NiCoThLa10Sb11(-111) surface (P1)
functional: DFT-r2SCAN
γ_surf: 0.85 J/m²

Ta2MnB4 (Immm), (112) surface
functional: DFT-r2SCAN
γ_surf: 2.63 J/m²

Ba4BiFe5O13 (P63mc), (11-20) surface
functional: DFT-r2SCAN
γ_surf: 0.82 J/m²

AlMn3NaO8(100) surface (P-1)
functional: DFT-r2SCAN
γ_surf: 0.91 J/m²